First-principles data

Compound & Symmetry & System & Method & Result & experiment \\
\hline
Cd4MnS5 & R3m & - & DFT (r2SCAN) & density 4.49 g/cm³; energy above competing phases 12 meV/atom; cohesive energy 3.09 eV/atom & - \\
Na3MnThCl9 & R-3 & - & r2SCAN+U+rVV10 & density 3.13 g/cm³; energy above competing phases 23 meV/atom & - \\
B2 strontium oxide & - & - & DFT (r2SCAN) & density 5.76 g/cm³; energy above competing phases 381 meV/atom; cohesive energy 4.91 eV/atom & SrO (Fm-3m): density = 5.04 g/cm³, cohesive energy = 1002 kJ/mol (heats of formation) \\
CsLuO$_2$ & P6$_3$/mmc, no. 194 & - & r2SCAN+rVV10 & density 8.12 g/cm³; energy above competing phases -18 meV/atom; cohesive energy 5.72 eV/atom & CsLuO2 (phase not stated): density = 7.8 g/cm³ \\
Rh3TiTe6 & P-31c & no spin & DFT (r2SCAN) & density 7.93 g/cm³; cohesive energy 4.01 eV/atom; states at Fermi level 0.703 per eV per atom & - \\
EuIrBi & Pnma, no. 62 & - & DFT (PBE) & density 12.63 g/cm³; energy above competing phases 133 meV/atom; cohesive energy 4.39 eV/atom; states at Fermi level 1.13 per eV per atom & - \\
CoU$_2$O$_6$ & C2/c, no. 15 & - & r2SCAN+U & density 9.12 g/cm³ & - \\
Mn$_2$CrBrCl$_5$ & Pmn2$_1$, no. 31 & - & r2SCAN+U+rVV10 & density 3.39 g/cm³; energy above competing phases 36 meV/atom & - \\
NiMnFeO$_4$ & Imma, no. 74 & - & r2SCAN+U & density 5.30 g/cm³; energy above competing phases 21 meV/atom & - \\
Nb5Ga4 & P63/mcm & - & DFT (PBE) & density 8.16 g/cm³; energy above competing phases 8 meV/atom; cohesive energy 5.40 eV/atom; states at Fermi level 0.44 per eV per atom & - \\
CaMnO2 & C2/c & - & r2SCAN+U & density 4.28 g/cm³; energy above competing phases 22 meV/atom & - \\
MnPtAs & P4/nmm, no. 129 & - & DFT (PBE) & density 10.89 g/cm³; energy above competing phases 324 meV/atom; cohesive energy 4.25 eV/atom; states at Fermi level 0.40 per eV per atom & - \\